[HSE06] AgCu3O2 (R-3m), interstitial O (remark: further charges may be stable): (0/-) charge transition level above the VBM = 0.77 eV, (0/-) charge transition level below the CBM = 1.18 eV, (-/2-) charge transition level above the VBM = 1.89 eV, (-/2-) charge transition level below the CBM = 0.06 eV
[DD-RSH-CAM] rock-salt BaSe, As on the Se site (As_Se): (3+/+) charge transition level above the VBM = 0.86 eV, (3+/+) charge transition level below the CBM = 2.58 eV, (+/0) charge transition level above the VBM = 0.99 eV, (+/0) charge transition level below the CBM = 2.45 eV, (0/-) charge transition level above the VBM = 1.86 eV, (0/-) charge transition level below the CBM = 1.58 eV
[HSE06] In6Se7 (P21/m), N on Se's site, site 2e at 0.16 0.25 0.49 (remark: further charges may be stable): (+/-) charge transition level above the VBM = 0.03 eV, (+/-) charge transition level below the CBM = 0.28 eV
[DD-RSH-CAM] zinc-blende InP (F-43m), Sr on In's site: (+/0) charge transition level above the VBM = 0.39 eV, (+/0) charge transition level below the CBM = 1.06 eV, (0/-) charge transition level above the VBM = 0.47 eV, (0/-) charge transition level below the CBM = 0.99 eV
[r²SCAN with HSE06 band edges] monoclinic HfO2 (P21/c, No. 14), C on the Hf site (C_Hf): (+/0) charge transition level above the VBM = 1.00 eV, (+/0) charge transition level below the CBM = 4.68 eV, (0/2-) charge transition level above the VBM = 4.13 eV, (0/2-) charge transition level below the CBM = 1.56 eV, (2-/4-) charge transition level above the VBM = 4.77 eV, (2-/4-) charge transition level below the CBM = 0.92 eV
[HSE06] YScO3 (Ibca, No. 73), Cl on the O site (Cl_O), on the 16f position with (x, y, z) = (0.12, 0.11, 0.16): (+/0) charge transition level above the VBM = 4.84 eV, (+/0) charge transition level below the CBM = 0.80 eV, (0/-) charge transition level above the VBM = 5.26 eV, (0/-) charge transition level below the CBM = 0.37 eV
[HSE06] hafnon (HfSiO4), silicon–oxygen divacancy (Vac_Si–Vac_O) (remark: the host may rearrange around v_O–v_Si(-4); v_O–v_Si(-4) may not be converged; v_O–v_Si can rearrange into a lower defect): (3-/4-) charge transition level above the VBM = 6.87 eV, (3-/4-) charge transition level below the CBM = 0.37 eV
[DD-RSH-CAM] Bi2OS2 (P4/nmm, No. 129), interstitial H atom (H_i): (+/0) charge transition level above the VBM = 1.17 eV, (+/0) charge transition level below the CBM = 0.00 eV
[r²SCAN with HSE06 band edges] Bi6MgO8(SO4)2 (C2, No. 5), Sn on the Bi site (Sn_Bi), 4c site (0.15, 0.51, 0.65): (+/0) charge transition level above the VBM = 1.39 eV, (+/0) charge transition level below the CBM = 2.92 eV, (0/-) charge transition level above the VBM = 2.00 eV, (0/-) charge transition level below the CBM = 2.30 eV
[HSE06] diamond-cubic Ge (Fd-3m, No. 227), F-Si pair (F_i–Si_Ge): (+/-) charge transition level above the VBM = 0.16 eV, (+/-) charge transition level below the CBM = 0.59 eV
[HSE06] ilmenite-type TiSnO3 (R-3, No. 148), Ti-on-Sn antisite defect (Ti_Sn) (remark: further charges may be stable): (2+/+) charge transition level above the VBM = 1.25 eV, (2+/+) charge transition level below the CBM = 0.64 eV
[r²SCAN with HSE06 band edges] Ca2TiSnSi2O10 (P-1, No. 2), O vacancy defect (Vac_O), 2i position, fractional coordinates 0.27, 0.39, 0.6 (remark: further charges may be stable): (2+/0) charge transition level above the VBM = 3.60 eV, (2+/0) charge transition level below the CBM = 1.45 eV
[HSE06] Nb2PS10 (P21212, No. 18), F on the S site (F_S), 4c site (0.19, 0.72, 0.07): (+/0) charge transition level above the VBM = 0.67 eV, (+/0) charge transition level below the CBM = 1.69 eV, (0/-) charge transition level above the VBM = 0.91 eV, (0/-) charge transition level below the CBM = 1.44 eV
[r²SCAN with HSE06 band edges] NaNdTiO4 (P4/nmm), Nd vacancy (remark: The perfect crystal gains by a distortion that a defect or a carrier set off in another calculation, so it is probably unstable at 0 K, and these numbers are for the undistorted form; 4f levels left out): (3+/2+) charge transition level above the VBM = 0.13 eV, (3+/2+) charge transition level below the CBM = 4.16 eV
[HSE06] rutile (TiO2), Mg on the Ti site (Mg_Ti) (remark: sensitive to the host's soft mode): (0/2-) charge transition level above the VBM = 0.40 eV, (0/2-) charge transition level below the CBM = 2.99 eV
[HSE06] beta-K2CO3, interstitial H atom (H_i): (+/-) charge transition level above the VBM = 3.57 eV, (+/-) charge transition level below the CBM = 2.22 eV